According to r²SCAN + harmonic transition-state theory, a Si3≡Si• dangling bond near the HfSiO4/Si(001) interface (0.6 Å into the Si from interface 1, the upper (001) face of Si against HfSiO4, total charge 0, reaction: Si• + H2S → Si-SH + H) (remark: one path at one site in one model; a route with other bond changes is lower; the released atom ends up bonded, not free; an end point may not be fully relaxed; more than one step, with one saddle converged; only H's modes are counted; no tunnelling; not checked against measurements) has a hydrogen/deuterium rate ratio of the back reaction at 125 °C of 2.3 and a hydrogen/deuterium rate ratio of the back reaction at 400 °C of 1.7.
According to HSE06 on r²SCAN geometries, an O atom (bonded to 1 In, 1 Ga and 1 Zn; 3.23 Å from the defect) at two interstitial H from a split H2 (charge 0; as one H on metal and a hydroxyl; the metals nearest to either H are Zn at 1.6 Å, Ga at 2.4 Å, Zn at 2.5 Å, Ga at 2.6 Å and Zn at 2.7 Å) in InGaZnO4 (amorphous, low density, 5.53 g/cm³) (remark: such values missed their lab check; a learned potential made the glass) has a ¹⁷O quadrupolar coupling constant C_Q of 6.11 MHz.
According to DFT-HSE06, a defect pair of Al at the Hf position and the H interstitial in HZO (HfZrO4) (Pc) (polar orthorhombic phase, Hf and Zr in alternate (001) planes, charge +1, spin 1/2, about C1 symmetry, nucleus: Zr with 7 O at 2.04 to 2.29 Å, 2.28 Å from the atom with the most spin) (remark: a lower, rearranged state exists) has a ⁹¹Zr quadrupole coupling constant CQ of -35.7 MHz, an EFG asymmetry parameter η of 0.26, a net spin within the atom's Voronoi cell of -0.009 electrons, a s-orbital spin population in the atom's PAW sphere of -0.002 electrons and a d-orbital spin population in the atom's PAW sphere of -0.006 electrons.
According to LC-ωPBE-D3(BJ)/SMD//B3LYP-D4, the aqueous oxidation of the Si-Si bond of Si(OH)3-SiH(SiH3)2 (a cluster model of silicon) by HO2⁻ (3 further explicit waters, etchant at 1 mol/L, multistep oxidation) (remark: this method missed its lab check) has a ΔG of the reactant complex vs. separated reactants (25 °C) of -17.7 kJ mol⁻¹, a first transition-state free energy referenced to the reactants at infinite separation (silicon–oxygen bond formation, 25 °C) of 23.7 kJ mol⁻¹, a Gibbs free energy of the intermediate (adduct) relative to the separated reactants at 25 °C of 6.6 kJ mol⁻¹, a second transition-state free energy at 25 °C for silicon–oxygen bond formation with hydrogen transfer and cleavage of the Si–Si and O–O bonds, referenced to infinitely separated reactants of 43.0 kJ mol⁻¹ and a ΔG of the product complex vs. separated reactants (25 °C) of -528.0 kJ mol⁻¹.
According to DFT (LDA), parallel bilayer WSi2N4 sliding AbBcBbA BcCaCcB → AbBcBbA CaAbAaC (sites lettered from the bottom, anions in capitals) (+4% in-plane biaxial strain, sites labeled bottom to top, uppercase for anions and lowercase for cations) (remark: not checked against measurements) has a lattice parameter fixed to that of the isolated monolayer at the same strain of 3.000 angstrom, a Δ(V_vac,top − V_vac,bottom) of -469.0 mV, a half the magnitude of the change in 2D out-of-plane polarization on switching of 2.077 pC/m, a sliding activation barrier Ea of 15.39 meV per unit cell, an interlayer slip barrier per unit interface area of 1.974 meV/Å² and an ideal interlayer shear strength of 577 MPa.
At the DFT-r2SCAN level, decohesion between adjacent (110) planes in nickel monosilicide (NiSi) (Pnma) (structure of MnP type with axes ordered b < a < c, corrugated cut with 0.40 Å interdigitation of the halves, Si terminations top and bottom) (remark: this cut was chosen for its relaxed work, and a flat one may break fewer bonds) shows a bonds cut per unit area of the cleavage plane of 53.0 per nm².
At the rev-vdW-DF2//r²SCAN+rVV10 level, the ligand transfer F* + SiCl(CH3)3 → Cl* + SiF(CH3)3, which hands Cl to a top Al atom (originally bonded to 4 F and 2 O) on amorphous-phase AlOF (1.39 nm² surface cell) (remark: not checked against measurements; one site of one small amorphous model; the starting site has a lower form) shows a pre-reaction adsorption energy, negative for a bound state of -0.56 eV, a reaction energy ΔE = E(separated products) − E(separated reactants) of -0.04 eV, a ΔE_rxn (separated reactants → adsorbed products, before desorption) of -1.15 eV and an E_des of the gaseous product of 1.12 eV.
According to DFT-r2SCAN, the 11 non-hydroxyl O atoms (those within 4 Å of the defect) at interstitial H (charge +1; as a hydroxyl; nearest metals Zn at 2.4 Å, Zn at 2.5 Å, Zn at 2.6 Å, Zn at 3.2 Å and Zn at 3.2 Å) in amorphous Ga-Zn mixed oxide with a molar Ga-to-Zn ratio of 1:2 (remark: not checked against measurements; a learned potential made the glass; without the cell's charged background, about 0.2 eV higher per unit of positive charge) has a site-averaged initial-state O 1s CLBE shift relative to the same sites without the defect of 0.02 eV.
According to DFT-r2SCAN, an O atom (bonded to 4 In; 3.67 Å from the defect) at interstitial H (charge -1; as H on metal; nearest metals Zn at 1.8 Å, In at 2.0 Å, In at 2.1 Å, Zn at 2.9 Å and Zn at 2.9 Å) in amorphous In-Zn mixed oxide with a molar In-to-Zn ratio of 1:2 (remark: such values missed their lab check; a learned potential made the glass; usually not the lowest form at this charge; includes a lasting rearrangement of the glass; the sign means little, as η is near 1) has a ¹⁷O quadrupolar coupling constant C_Q of 1.21 MHz and an EFG asymmetry parameter η of 0.90.
According to DFT-HSE06, V_O defect in the interface region of a-La2O3 on a-SiO2 (interface 1, depth 3.1 Å into a-La2O3, 4 lanthanum neighbors) (remark: one site in one model; the glass itself may hold the carrier; a charge may be bound only by the small cell; this method missed its lab check; includes rebonding) has a vertical transition level relative to the a-La2O3 valence band maximum, q = -1 → 0 of 3.62 eV, a relaxation energy after the vertical transition from charge -1 to 0 of 0.77 eV and a configuration-coordinate difference ΔQ between the 0 and -1 charge states of 6.3 amu^½ Å.
At the PW6B95-D3(BJ)//ωB97X-D3(BJ) level, the product complex of the gas-phase abstraction Sc(Me-amd)3 + OH → Sc(CH3NC(CH3)NCH2)(Me-amd)2 + H2O (doublet; Me-amd: N,N'-dimethylacetamidinate) (remark: not checked against measurements) shows a 298 K enthalpy referenced to the isolated reactants of -177.5 kJ mol⁻¹.
At the DFT-r2SCAN level, an O atom (bonded to 2 Ga and 1 Zn at 1.84 to 2.00 Å) in amorphous In-Ga-Zn-O (In:Ga:Zn = 2:1:3) (no defects, quench #6) (remark: such values missed their lab check; a learned potential made the glass) shows a ¹⁷O quadrupolar coupling constant C_Q of 4.02 MHz and an EFG asymmetry parameter η of 0.85.